DFT results

Crystal & Symmetry & Case & Functional & Result \\
\hline
Na2SrSnCl6 & R3 & neutral Sr-on-Na antisite (site 1 of 2), 30-atom cell & HISS & theoretical largest gap near E$_{F}$ 2.292 eV; theoretical HOMO-LUMO energy gap ΔE$_{HL}$ 2.086 eV; cell spin magnetic moment 1 μ_B; highest spin moment of any atom 0.402 μ_B \\
PtFeTiLi & F$\bar{4}$3m & (110) facet, slab thickness = 8.3 Å & LDA & DOS within ~0.2 eV of E$_{F}$ 0.962 states/eV per atom; spin polarization near the Fermi level -51.68 %; highest spin moment of any atom 2.338 μ_B \\
InPt$_{3}$Rh & Cmcm & (001) facet, slab thickness = 5.9 Å & HSE & theoretical E$_{g}$ 0.0 eV \\
Ir$_{5}$Ge$_{7}$ & I4mm & Fe replacing Ir (Fe$_{Ir}$) (5-fold site), site fraction 1/15 & HISS & DOS within ~0.4 eV of E$_{F}$ 0.323 states/eV per atom \\
W$_{2}$C & P$\bar{3}$1m & Ti replacing W (Ti$_{W}$), site fraction 1/18 & GGA-PBEsol & DOS within ~0.4 eV of E$_{F}$ 0.518 states/eV per atom \\
HfPtPd2 & Cmcm & (001) surface, 9.2 Å film & HSE & DOS within ~0.2 eV of E$_{F}$ 0.246 states/eV per atom \\
Nb3W2Mo2 & R-3m & - & r2SCAN+SOC & DOS within ~0.2 eV of E$_{F}$ 0.525 states/eV per atom \\
In$_{3}$Zr$_{2}$Sc & Cmmm & Lu replacing Sc (Lu$_{Sc}$), site fraction 1/6 & r²SCAN & length of lattice vector a 4.460 Å; unit-cell edge length b 13.40 Å; c lattice constant 4.435 Å; average distance from the impurity site to the 12 nearest atoms 3.172 Å; volume change per atom 0.562 % \\